Simulation summary

formula	symmetry	method	result	experimental value
BaAl$_{5}$	P6/mmm, hexagonal	DFT-r2SCAN	mean Bader basin volume (Ba) 26.4 Å³; mean Bader basin volume (Al) 20.8 Å³	-
Al$_{2}$O$_{3}$	C2/m, monoclinic	DFT-r2SCAN	shear modulus 120 GPa; Young's modulus 304 GPa; Poisson ratio 0.26; density 3.68 g/cm³; hydrostatic bulk modulus 215 GPa; universal anisotropy index 0.87	Al2O3 (phase not stated): shear modulus 158 GPa (ceramic, 298 K, 99.9% Al2O3), Young's modulus 390 GPa (298 K), Poisson's ratio 0.23, density 4 g/cm³ (fibre), bulk modulus 263 GPa